First-principles data

Within DD-PBE0 on HSE06 geometries, a Ga-on-Al substitution neighboring a N vacancy in 2H-aluminum nitride (charge +2, spin 1/2, about Cs symmetry, nucleus: Al with 4 N at 1.88 to 1.89 Å, 3.13 Å from the atom with the most spin) (remark: the isotropic part lacks core polarization) is found to have a ²⁷Al isotropic hyperfine coupling constant of 10.9 MHz and a ²⁷Al anisotropic hyperfine constant b (A∥ = a + 2b) of 0.41 MHz.